triclinic Br5 Cd1 Cl1 Rb1 Y1 (space group P1, no. 1) (ε_[001] = +2%, uniaxial) was studied in PBEsol, where its calculated smallest direct gap equals 3.374 eV.
Within PBEsol, trigonal Ag1 Cu1 Pt1 (space group P3m1, no. 156) is found to have a resistivity times mean free path, ρλ (mean over directions) of 8.960 10⁻¹⁶ Ω m², a resistivity times mean free path, ρλ (in the basal plane) of 7.817 10⁻¹⁶ Ω m², a resistivity times mean free path, ρλ (along c) of 12.66 10⁻¹⁶ Ω m², a Poisson's ratio (Hill average) of 0.344, a longitudinal speed of sound in a polycrystal of 4.398 km/s and a transverse speed of sound in a polycrystal of 2.145 km/s.
tetragonal Ag2 I4 Te1 (space group I4/m, no. 87) (under biaxial strain of -1.6% in the (100) plane) was studied in GFN1-xTB (tight binding), where its volume equals 34.4 Å³ per atom.
Within LDA, rhombohedral Ge1 Mg1 N2 (space group R3m, no. 160) (remark: doubtful: the gap is so narrow that the bands may be inverted) is found to have a mean electron effective mass of 0.11 electron masses.